Calculated properties

Task: estimate the r2SCAN+rVV10 result for BaYTl2 [P4/mmm].
Answer: density 8.36 g/cm³, energy above competing phases 12 meV/atom, cohesive energy 3.34 eV/atom and states at Fermi level 0.62 per eV per atom

Task: estimate the DFT (r2SCAN) result for Ru4Ir3 [R-3m].
Answer: density 16.84 g/cm³, energy above competing phases 49 meV/atom, cohesive energy 6.66 eV/atom and states at Fermi level 0.93 per eV per atom

Q: What does DFT (r2SCAN) give for Sc3IrO7 [C222_1]?
A: The density is 5.89 g/cm³, the energy above competing phases is 62 meV/atom and the cohesive energy is 6.38 eV/atom.

Task: estimate the r2SCAN+rVV10 result for K3SbS3 (potassium thioantimonite) [P2_13].
Answer: density 2.69 g/cm³, energy above competing phases -107 meV/atom and cohesive energy 3.29 eV/atom

Task: estimate the DFT (r2SCAN) result for NaAl(CO3)F2 [Imma].
Answer: density 2.47 g/cm³, energy above competing phases 113 meV/atom and cohesive energy 5.37 eV/atom

Q: What does DFT (r2SCAN) give for MgIr2Si [P4/mmm]?
A: The density is 12.97 g/cm³, the energy above competing phases is 24 meV/atom, the cohesive energy is 5.79 eV/atom and the states at Fermi level is 0.34 per eV per atom.

Q: What does DFT (r2SCAN) give for VPd3 [Pm-3m]?
A: The density is 10.55 g/cm³, the energy above competing phases is -6 meV/atom and the cohesive energy is 4.52 eV/atom.

Task: estimate the DFT (r2SCAN) result for Fe2NiB [Pnma].
Answer: density 7.70 g/cm³, energy above competing phases 72 meV/atom, cohesive energy 5.19 eV/atom and states at Fermi level 0.50 per eV per atom

Task: estimate the DFT (r2SCAN) result for Mg2PN3 [Cmc2_1].
Answer: density 3.12 g/cm³, energy above competing phases -244 meV/atom and cohesive energy 4.65 eV/atom

Q: What does r2SCAN+rVV10 give for ZnIn2TeS3 [Pm]?
A: The density is 4.87 g/cm³, the energy above competing phases is 69 meV/atom and the cohesive energy is 3.36 eV/atom.

In the lab, BaAg2GeS4 (I-42m) shows a density of 4.93 g/cm³ (tetragonal, calculated from X-ray cell).
Q: What does DFT (r2SCAN) give for BaAg2GeS4 [I-42m]?
A: The density is 4.85 g/cm³, the energy above competing phases is -33 meV/atom and the cohesive energy is 3.87 eV/atom.

Task: estimate the r2SCAN+rVV10 result for PbSb2Te4 [R-3m].
Answer: density 6.83 g/cm³, energy above competing phases 7 meV/atom and cohesive energy 2.87 eV/atom

Task: estimate the DFT (r2SCAN) result for Ba2P2S6 (barium hexathiohypodiphosphate) [P2_1/c].
Answer: density 3.32 g/cm³, energy above competing phases -66 meV/atom and cohesive energy 4.25 eV/atom

Experimentally, CrSb (P63/mmc) has a density of 7.08 g/cm³ (hexagonal).
Q: What does DFT (r2SCAN) give for NiAs-type chromium antimonide?
A: The density is 6.91 g/cm³, the energy above competing phases is -86 meV/atom, the cohesive energy is 3.16 eV/atom and the states at Fermi level is 0.41 per eV per atom.

Task: estimate the DFT (r2SCAN) result for Au2CdSn [Pm].
Answer: density 12.35 g/cm³, cohesive energy 2.94 eV/atom and states at Fermi level 0.32 per eV per atom

Task: estimate the r2SCAN+rVV10 result for Fe2(CH4N2S)2(NO)4(S2O3) [P-1].
Answer: density 2.15 g/cm³, energy above competing phases 337 meV/atom and cohesive energy 4.12 eV/atom